First-principles data

Within transition-state theory on ωB97M-V//PBE0-D3(BJ), the gas-phase reaction Lu(OMe)3 → LuH(OMe)2 + HCHO (remark: not checked against measurements; the saddle lies below the separated products) is found to have a log10 of the high-pressure rate constant in s⁻¹ (200 °C) of -8.9, a log10 of the high-pressure rate constant in s⁻¹ (300 °C) of -4.0 and a log10 of the high-pressure rate constant in s⁻¹ (400 °C) of -0.6.